{"formula": "SnI2", "sg": "Fd-3m", "case": "no spin", "xc": "r2SCAN+rVV10", "calculated density [g/cm³]": 5.01, "crystal binding energy relative to isolated atoms [eV/atom]": 2.64, "experimental value": "SnI2 (C2/m): cohesive energy 2.27 eV per atom (heats of formation); SnI2 (monoclinic, C2/m): density 5.28 g/cm³"}
{"formula": "CuAl2Si2As5", "sg": "P1", "case": "temperature: 300", "xc": "Boltzmann equation in the hybrid HSE06", "directionally averaged HSE06 κ_L at 300 K [W m⁻¹ K⁻¹]": 22.0, "lowest directional lattice thermal conductivity at 300 K from the Boltzmann transport equation with HSE06 [W m⁻¹ K⁻¹]": 21.32, "HSE06 Boltzmann-transport lattice thermal conductivity anisotropy (highest/lowest direction) at 300 K": 1.06, "HSE06-BTE average phonon linewidth normalized by frequency at 300 K [%]": 0.52, "coherence (tunnelling) conductivity normalised to total κ_L at 300 K (HSE06 + BTE) [%]": 0.39}
{"formula": "BeGaBO4 (10-11)", "sg": "R-3", "xc": "r2SCAN meta-GGA", "surface energy per unit area [J m⁻²]": 1.03}
{"formula": "CsGaP2", "sg": "P21", "case": "temperature: 900, bands: hse06, carriers: electrons, doping: 19", "xc": "strained cells' levels (r2SCAN, without spin-orbit coupling)", "conduction-band deformation potential [eV]": 1.0}
{"formula": "Ca4HfN4", "sg": "P-1", "xc": "HSE06 hybrid DFT", "calculated band gap [eV]": 2.15}
{"formula": "Ti2Pt2AlSb", "sg": "I-42d", "xc": "DFT (PBEsol)", "calculated min. direct gap [eV]": 0.77}
{"formula": "MgNb6O16", "sg": "P1", "case": "wavelength: 589", "xc": "HSE06 hybrid DFT", "HSE06 refractive index at 589 nm": 2.27, "double refraction at 589 nm calculated from HSE06 hybrid-functional bands": 0.195}
{"formula": "CrB-type VB", "sg": "Cmcm", "case": "spin-orbit: if heavy", "xc": "r2SCAN meta-GGA", "line resistivity at 8 nm linewidth and 300 K (square cross-section, r2SCAN with any spin-orbit coupling correction) [μΩ-cm]": 22.2}
{"formula": "MnScGaS4", "sg": "Pnma", "xc": "r2SCAN meta-GGA", "mean atomic volume [A^3/atom]": 20.6}
{"formula": "V2MoTc", "sg": "Fm-3m", "xc": "r2SCAN meta-GGA", "formation enthalpy [eV/atom]": -0.30}
{"formula": "NbC6", "sg": "R-3m", "xc": "r2SCAN meta-GGA", "formation enthalpy [eV/atom]": 0.68}
{"formula": "CeAl", "sg": "Pm-3m", "xc": "r2SCAN meta-GGA", "absorption length at 30.4 nm (TDDFT) [nm]": 46.0, "absorption length at 58.4 nm (TDDFT) [nm]": 13.6, "TD-DFT reflectivity R at λ = 30.4 nm [%]": 0.84, "TD-DFT reflectivity R at λ = 58.4 nm [%]": 3.1}
{"formula": "titanium dioxide-II", "xc": "HSE06+D3", "formation enthalpy [eV/atom]": -3.19, "experimental value": "TiO2 (phase not stated): formation enthalpy -944.7 kJ/mol (298 K)"}
{"formula": "LiGaB2O5", "sg": "Ima2", "xc": "r2SCAN meta-GGA", "calculated min. direct gap [eV]": 5.65}
{"formula": "β-bismuth oxide", "xc": "r2SCANh", "static dielectric constant κ": 36.6, "experimental value": "Bi2O3 (P21/c): static permittivity 18.2 (298 K, at 2 MHz)"}
{"formula": "K11Bi5O12", "sg": "Cm", "xc": "r2SCAN+rVV10", "bulk modulus K [GPa]": 33}